r2SCAN meta-GGA predicts that a Sr2Ca2As2O(001) slab (space group I4/mmm) has a specific surface energy of 0.50 J m-2.
r2SCAN meta-GGA predicts that a Fe5B6(131) slab (space group Cmmm) has a specific surface energy of 1.81 J m-2.
r2SCAN+rVV10 predicts that a Hg3BeSe4(001) slab (space group I-42m) has a specific surface energy of 0.34 J m-2.
r2SCAN meta-GGA predicts that a DyAg2Al2(111) slab (space group P4/nmm) has a specific surface energy of 1.23 J m-2.
r2SCAN meta-GGA gives an In8As7P(311) slab (space group F-43m) a specific surface energy of 0.74 J m-2.
r2SCAN+rVV10 gives a TiO(SO4)·H2O(101) slab (space group P2_12_12_1) a specific surface energy of 0.58 J m-2.
r2SCAN meta-GGA predicts that a LaPtCuGe2(101) slab (space group P4/nmm) has a specific surface energy of 1.23 J m-2.
r2SCAN+rVV10 gives an AgCdAlTe3(110) slab (space group Cc) a specific surface energy of 0.43 J m-2.
r2SCAN meta-GGA gives the (11-22) surface of Ti2SnO6 (space group P-31m) a specific surface energy of 1.16 J m-2.
r2SCAN meta-GGA predicts that a Zr3Tc2Zn(11-20) slab (space group P-3m1) has a specific surface energy of 2.06 J m-2.
r2SCAN meta-GGA predicts that a rhombohedral BiAlO3(11-20) slab (remark: perhaps lowered by a distortion) has a specific surface energy of 0.98 J m-2.
r2SCAN meta-GGA gives a Ti6In2O(401) slab (space group C2/m) a specific surface energy of 1.63 J m-2.